Calculated properties

cubic GaSn2 (Fm-3m, cubic) by CHGNet 0.3.0 (machine-learned potential) -> single-crystal elastic constant C11 36.13 GPa, single-crystal elastic constant C12 37.75 GPa, single-crystal elastic constant C44 -1.97 GPa
BaPbCl6 (R-3m) by DFT (PBEsol) (remark: doubtful: the cell is unstable against strain in DFT) -> single-crystal elastic constant C11 17.24 GPa, single-crystal elastic constant C12 21.48 GPa, single-crystal elastic constant C13 24.79 GPa, single-crystal elastic constant C33 75.56 GPa, single-crystal elastic constant C44 12.80 GPa
tetragonal CdHgCl4 (P-4m2, tetragonal) by PBE+D3(BJ) (remark: doubtful: the cell is unstable against strain in DFT) -> single-crystal elastic constant C11 40.69 GPa, single-crystal elastic constant C12 36.45 GPa, single-crystal elastic constant C13 22.18 GPa, single-crystal elastic constant C33 15.47 GPa, single-crystal elastic constant C44 -23.91 GPa
tetragonal LiPb (P4/mmm, tetragonal) by r2SCAN meta-GGA (remark: doubtful: the k-mesh, or the interpolation on it, may be too coarse) -> single-crystal elastic constant C11 53.68 GPa, single-crystal elastic constant C12 26.59 GPa, single-crystal elastic constant C13 29.53 GPa, single-crystal elastic constant C33 42.72 GPa
tetragonal FeBiAsS (P4/nmm, tetragonal) by SevenNet-l3i5 (machine-learned potential) -> single-crystal elastic constant C11 166.6 GPa, single-crystal elastic constant C12 107.3 GPa, single-crystal elastic constant C13 130.7 GPa, single-crystal elastic constant C33 227.5 GPa, single-crystal elastic constant C44 22.81 GPa
tetragonal lanthanum oxyfluoride by r2SCAN meta-GGA (remark: doubtful: the cell is unstable against strain in DFT) -> single-crystal elastic constant C11 143.7 GPa, single-crystal elastic constant C12 26.04 GPa, single-crystal elastic constant C13 71.84 GPa, single-crystal elastic constant C33 175.9 GPa, single-crystal elastic constant C44 0.06 GPa
rhombohedral In3Ga3WO12 (R3, rhombohedral) by PET-OMat-S (machine-learned potential) -> single-crystal elastic constant C11 165.1 GPa, single-crystal elastic constant C12 89.11 GPa, single-crystal elastic constant C13 118.1 GPa, single-crystal elastic constant C33 265.4 GPa, single-crystal elastic constant C44 46.39 GPa
rhombohedral As4S3Te3 (R3m, rhombohedral) by MACE-MPA-0+D3(BJ) (machine-learned potential) -> single-crystal elastic constant C11 52.55 GPa, single-crystal elastic constant C12 63.91 GPa, single-crystal elastic constant C13 22.80 GPa, single-crystal elastic constant C33 45.65 GPa, single-crystal elastic constant C44 7.89 GPa
trigonal Zr2HfS6 (P-3m1, trigonal) by r2SCAN meta-GGA (remark: doubtful: the cell is unstable against strain in DFT) -> single-crystal elastic constant C11 146.7 GPa, single-crystal elastic constant C12 80.20 GPa, single-crystal elastic constant C13 113.7 GPa, single-crystal elastic constant C33 108.5 GPa, single-crystal elastic constant C44 64.17 GPa
HfZr2NbO8 (I-4) by MACE-MPA-0 (machine-learned potential) -> single-crystal elastic constant C11 387.4 GPa, single-crystal elastic constant C12 132.9 GPa, single-crystal elastic constant C13 98.04 GPa, single-crystal elastic constant C33 322.5 GPa, single-crystal elastic constant C44 11.98 GPa
TiO2 (P42/nmc) by r2SCAN meta-GGA (remark: doubtful: the cell is unstable against strain in DFT) -> single-crystal elastic constant C11 308.4 GPa, single-crystal elastic constant C12 346.6 GPa, single-crystal elastic constant C13 72.23 GPa, single-crystal elastic constant C33 191.1 GPa, single-crystal elastic constant C44 -59.97 GPa
tetragonal ZnSnO2 (P4mm, tetragonal) by PBE+D3(BJ) (remark: doubtful: the cell is unstable against strain in DFT) -> single-crystal elastic constant C11 90.72 GPa, single-crystal elastic constant C12 84.06 GPa, single-crystal elastic constant C13 9.23 GPa, single-crystal elastic constant C33 20.13 GPa, single-crystal elastic constant C44 -5.27 GPa
TaAl (P4/mmm), on the lattice of VAl by MACE-MPA-0 (machine-learned potential) -> single-crystal elastic constant C11 519.8 GPa, single-crystal elastic constant C12 144.3 GPa, single-crystal elastic constant C13 200.8 GPa, single-crystal elastic constant C33 394.4 GPa, single-crystal elastic constant C44 144.4 GPa
rhombohedral ScTaO2S2 (R-3m, rhombohedral) by SevenNet-0 (machine-learned potential) -> single-crystal elastic constant C11 231.9 GPa, single-crystal elastic constant C12 192.3 GPa, single-crystal elastic constant C13 84.29 GPa, single-crystal elastic constant C33 158.1 GPa, single-crystal elastic constant C44 -61.02 GPa
cubic Ag2MnSi (Fm-3m, cubic) by PET-OMat-S (machine-learned potential) (remark: doubtful: the cell is unstable against strain in DFT) -> single-crystal elastic constant C11 78.41 GPa, single-crystal elastic constant C12 103.5 GPa, single-crystal elastic constant C44 40.93 GPa
hexagonal ScAl3C3 (P-6m2, hexagonal) by PET-OMat-S (machine-learned potential) -> single-crystal elastic constant C11 233.9 GPa, single-crystal elastic constant C12 127.0 GPa, single-crystal elastic constant C13 39.95 GPa, single-crystal elastic constant C33 252.2 GPa, single-crystal elastic constant C44 -18.06 GPa